DFT results

1. B2CTe (P3m1), isolated sheet, 3-layer-thick film: r2SCAN meta-GGA (remark: doubtful) work function 2.97 eV
2. Ti4CN3 (C2/m), (010) surface, 4.5 Å film: DFT (PBEsol) work function 3.59 eV
3. MgAg2La, (110) surface slab, film thickness ~10 Å, plane indexed on the ordered lattice, Ca replacing the outermost La atoms: DFT (PBEsol) work function 2.88 eV
4. (11-20) WMoN2 surface (P-6m2), 4.3-Å-thick slab: DFT (PBEsol) work function 4.33 eV